First-principles data

formula; space group; case; theory; result
Ni2PdB; Cmcm; (001) biaxial strain, ε = -1%; MACE-MPA-0 (machine-learned potential); cell volume per atom 10.5 Å3/atom
Sn3CdO4; I4mm; external pressure of 8 GPa; HSE06+D3; cell volume per atom 14.7 Å3/atom
Al2BAs3; Imm2; shear strain of +1.5% between the [001] and [100] directions; DD-r2SCANH; calculated bandgap energy 1.46 eV
WS2; R-3m; -; r2SCAN+D3(BJ); "single-crystal elastic constant C13 15.64 GPa; single-crystal elastic constant C33 64.36 GPa; single-crystal elastic constant C44 17.63 GPa; Poisson's ratio from the Hill-averaged bulk and shear moduli 0.177"
PbTaY; P4/nmm; in the YTaGe lattice; LDA; near-Fermi-level density of states (DOS, window half-width ≈ 0.2 eV) 0.865 states/eV per atom
CoCu3; Cmmm; -; PBEsol; bulk modulus K 180 GPa
In2Ga2Al3Sb7; R3m; -; PBEsol; "volumetric mass density 5.048 g/cm^3; mean distance to the closest neighbouring atom 2.680 Å; a-axis length 4.421 Å; lattice parameter c 75.92 Å; Sb-site bond length averaged over the 4 nearest neighbours 2.710 Å"
C8H6N2O2Te4; P-1; external pressure of 1.5 GPa; HSE06+D3(BJ); cell volume per atom 12.5 Å3/atom
nickeline (NiAs); P63/mmc; +3% biaxial strain in the (10-10) plane, other dimensions held; PBEsol; "near-Fermi-level density of states (DOS, window half-width ≈ 0.2 eV) 0.613 states/eV per atom; average electron speed at the Fermi level 5.266 10⁵ m/s; strain-induced change in total energy 23.04 meV/atom; average in-plane stress (σ_xx + σ_yy)/2 (tensile > 0) 8.445 GPa"
Ag2CoGeSe4; Pmn21; spins up-up-down-down; PBEsol; net spin moment 0.00 μB per atom
NiCr; Pm-3m; -; HSE06; net spin moment 0.00 μB per atom
post-perovskite MgGeO3; -; -; r2SCAN; directional harmonic mean hole mass ⟨1/m_h*⟩⁻¹ 1.664 m0